Within hybrid DFT (HSE06), S on O's site next to a vacancy of O in alpha-quartz SiO2 in P3221 (charge -1, spin 1/2, about C1 symmetry, nucleus: O with 2 Si at 1.60 to 1.62 Å, 3.17 Å from the atom with the most spin) (remark: a lower, rearranged state exists) is found to have a site-projected net spin of p character (PAW sphere) of 0.006 electrons.
The calcium-hydrogen pair (Ca(Al)–H(i)) in AlN (charge -1, spin 1/2, about Cs symmetry, nucleus: N with 4 Al at 1.90 to 1.94 Å, 2.29 Å from the atom with the most spin) was studied in hybrid DFT (HSE06) (remark: this charge is never the stable one), where its site-projected net spin of p character (PAW sphere) equals 0.041 electrons.
Within hybrid DFT (HSE06), Ca on Al's site next to interstitial H in alpha-Al2O3 in R-3c (charge -1, spin 1/2, about C1 symmetry, nucleus: O with 4 Al at 1.86 to 1.98 Å and 1 H at 2.06 Å, 2.06 Å from the atom with the most spin, the higher in isotropic coupling's size of 2 such) (remark: this charge is never the stable one) is found to have a site-projected net spin of p character (PAW sphere) of 0.039 electrons.
Within hybrid DFT (HSE06), the silicon-oxygen pair (Si(Hf)–O(i)) in HfZrO4 in Pc, no. 7 (polar orthorhombic phase, Hf and Zr in alternate (001) planes, charge +1, spin 1/2, about C1 symmetry, nucleus: O with 2 Zr at 2.11 to 2.29 Å and 2 Hf at 2.16 to 2.27 Å, 3.51 Å from the atom with the most spin) (remark: this charge is never the stable one) is found to have a site-projected net spin of p character (PAW sphere) of 0.022 electrons.
Within hybrid DFT (HSE06), the fluorine-zinc pair (F(N)–Zn(Ga)) in GaN (charge 0, spin 1/2, about C1 symmetry, nucleus: N with 4 Ga at 1.94 to 1.96 Å, 1.96 Å from the atom with the most spin, the lower in isotropic coupling's size of 2 such) (remark: this charge is never the stable one) is found to have a site-projected net spin of p character (PAW sphere) of 0.033 electrons.
An indium-for-tin substitution (In(Sn)) in rutile SnO2 (charge +1, spin 1, about C2v symmetry, nucleus: O with 2 Sn at 2.17 to 2.18 Å and 1 In at 2.31 Å, with the most spin, mean of 2 alike) was studied in hybrid DFT (HSE06), where its site-projected net spin of p character (PAW sphere) equals 0.717 electrons.
The barium-vacancy pair (Ba(Hf)–Va(O)) in monoclinic HfO2 in P21/c, no. 14 (charge -1, spin 1/2, on the O site with 3 Hf at a mean 2.08 Å, about C1 symmetry, nucleus: O with 4 Hf at 2.14 to 2.29 Å, 2.14 Å from the atom with the most spin) was studied in hybrid DFT (HSE06), where its site-projected net spin of p character (PAW sphere) equals 0.010 electrons.
Within hybrid DFT (HSE06), the fluorine-phosphorus pair (F(O)–P(Si)) in sinoite (Si2N2O) (charge +1, spin 1/2, about C1 symmetry, nucleus: N with 1 P at 1.64 Å and 2 Si at 1.76 to 1.77 Å, 1.64 Å from the atom with the most spin) is found to have a site-projected net spin of p character (PAW sphere) of 0.065 electrons.
A cobalt-for-titanium substitution (Co(Ti)) in anatase (TiO2) (charge -1, spin 2, about Cs symmetry, nucleus: O with 1 Co at 1.88 Å and 2 Ti at 1.92 to 1.97 Å, 1.88 Å from the atom with the most spin) was studied in hybrid DFT (HSE06), where its site-projected net spin of p character (PAW sphere) equals 0.142 electrons.
Within hybrid DFT (HSE06), the sulfur-vacancy pair (S(O)–Va(O)) in ZnO (charge +1, spin 1/2, about Cs symmetry, nucleus: O with 4 Zn at 1.93 to 2.00 Å, 1.93 Å from the atom with the most spin, mean of 2 alike) (remark: this charge is never the stable one) is found to have a site-projected net spin of p character (PAW sphere) of 0.021 electrons.